We ran r2SCAN+rVV10 on Si(100)-(2×1):H (one H on each dimer atom) with 0.8 H per nm² replaced by Br (A = 1.18 nm² per surface cell) (remark: from a provisional projection) and found that its mean ICOHP per Br–Si bond, added Br with 1 Si neighbours is -6.10 eV and its ICOBI bond index of the Br–Si bonds, averaged over added Br with Si coordination number 1 is 0.89.
We ran PBE0-D3(BJ)//ωB97X-D3(BJ) on the gas-phase dissociative ionization e⁻ + CoF2(NH2) → CoF(NH2) + F⁺ + 2 e⁻ (remark: not checked against measurements) and found that its thermochemical threshold E_th(0 K) is 20.85 eV.
We ran r2SCAN+rVV10 on AlMe2Cl adsorbed on Pt(111), with a quarter layer of O in fcc hollows (2×2) (coverage 0.94 per nm², intact) (remark: at best metastable, as a reacted form is lower in r2SCAN+rVV10) and found that its shortest Cl-Pt bond length between adsorbate and surface is 2.43 Å, its shortest Al-O bond length between adsorbate and surface is 1.85 Å, its largest change in Al-Cl bond length on adsorption is 0.227 Å and its largest change in Al-C bond length on adsorption is 0.011 Å.
When a Hf atom (bonded to 4 Cl, and to 2 O of the surface) of intact adsorbed HfCl4 on clean amorphous Al₂O₃ surface (coverage 0.90 × 10¹⁴ cm⁻²) is calculated with r2SCAN ΔSCF on r2SCAN+rVV10 geometries (remark: its lab check passed, but had no case like this; one small patch, and a learned potential made the glass; its calibration, in a metal, may not carry over; at best metastable, as a reacted form is lower; less sure for a transition metal in a compound), the Hf 4f7/2 XPS binding energy referred to the vacuum level of the surface before adsorption and calibrated to a single measured peak is 23.25 eV.
We ran r²SCAN on an O atom (bonded to 3 Ga; 3.24 Å from the defect) at interstitial H (charge +1; as a hydroxyl; nearest metals Ga at 2.3 Å, Ga at 2.4 Å, Ga at 2.4 Å, Ga at 2.8 Å and Ga at 3.0 Å) in glassy Ga₂O₃ (remark: not checked against measurements; a learned potential made the glass; without the cell's charged background, about 0.2 eV higher per unit of positive charge; with the core hole its sign may differ) and found that its initial-state O 1s core-level shift (CLS) from the mean O binding energy in the defect-free film is 0.38 eV and its initial-state O 1s core-level binding energy shift relative to the same atom in the defect-free structure is 0.13 eV.
When the Mg + Rb system (two neutral atoms in free space) (lowest state found, classical two-body scattering using the repulsive portion of V(R), COM collision energy) is calculated with scalar-relativistic LDA (remark: not checked against measurements), the momentum transfer cross-section σ_mt at a collision energy of 100 eV is 3.69 Å², the momentum transfer cross-section σ_mt at a collision energy of 300 eV is 1.98 Å², the momentum transfer cross-section σ_mt at a collision energy of 1000 eV is 0.968 Å² and the momentum transfer cross-section σ_mt at a collision energy of 3000 eV is 0.440 Å².
When Re on Ga's site in InGaZnO4 in P2/m (with its cations ordered, in its lowest form at each charge) is calculated with DD-r2SCAN (remark: the supercell may bias an open shell's anisotropy; not checked against measurements), the linear strain dependence of the formation energy under in-plane biaxial tension on (001), defect charge +3, Fermi level pinned at the valence band edge is 72 meV/% and the strain derivative of the defect formation energy under uniaxial tension along [100], charge state +3, Fermi level at the VBM is -3 meV/%.
When the gas-phase electron-impact dissociative ionization e + SiHF₃ → SiHF₂⁺ + F + 2e is calculated with PBE0-D3(BJ)//ωB97X-D3(BJ) (remark: not checked against measurements), the thermochemical threshold E_th(0 K) is 15.23 eV.
When one Ir atom on defect-free freestanding single-layer 1H-MoSe₂ (at the site where it adsorbs) is calculated with r2SCAN+rVV10 (remark: this method missed its lab check), the atom-to-midplane distance of the sheet is 2.71 Å.
We ran HISS on a regular Al-O bond near the interface of Al2O3 on cation-terminated In0.5Ga0.5As(001) (1.3 Å into the amorphous Al2O3 from interface 1, the upper cation-terminated (001) face of In0.5Ga0.5As against Al2O3, total charge 0, reaction: among the atoms of Al-O + H2, a step that breaks Ga-O, O-Al, O-Al and H-H and forms Ga-H, In-O and O-H) (remark: one path at one site in one model; a more direct path may be much lower; the start differs between HSE06 and r2SCAN; not checked against measurements) and found that its activation energy of the forward reaction is 2.22 eV.
When SiTa₂ in I4/mcm, tetragonal is calculated with LAK (remark: not checked against measurements), the a-axis ρ₀λ figure of merit in the constant-mean-free-path approximation is 17.8 ×10⁻¹⁶ Ω m², the ρλ along the c axis at constant λ is 13.6 ×10⁻¹⁶ Ω m² and the orientation-averaged ρ₀λ figure of merit in the constant-mean-free-path approximation is 16.1 ×10⁻¹⁶ Ω m².
We ran r2SCAN on r2SCAN+rVV10 geometries on the adsorbed product of the step SiH2Cl2 → SiH2Cl* + Cl* on bare W(110) (coverage 0.88 per nm²) (remark: the product may have lower forms) and found that its work function with the adsorbate present is 4.81 eV.